Formula, Symmetry, Case, Theory, Remark, Result
monoclinic Be3ZnSeTe3, Pm, "(100) biaxial strain, ε = -2%", DFT (r2SCAN), -, frequency of the lowest Γ-point optical mode (negative values denote imaginary frequencies) 56.87 cm-1
orthorhombic SrCu3O4, Cmmm, under uniaxial strain of -0.5% in the [010] direction, DFT (PBEsol), doubtful; without LO-TO splitting, ω_max(Γ) 554 cm-1
monoclinic ZnAl2Se3S, Cm, -, DFT (r2SCAN), -, static relative permittivity 8
orthorhombic MgSn2As2, Cmc21, -, DFT (PBEsol), -, formation energy -0.1 eV per atom